Simulation summary

When Ti2Nb3Ni5 (P4/mmm) is calculated with PET-OMat-S (machine-learned potential) (remark: without LO-TO splitting), the maximum zone-center phonon frequency (no LO-TO splitting) is 240 cm^-1.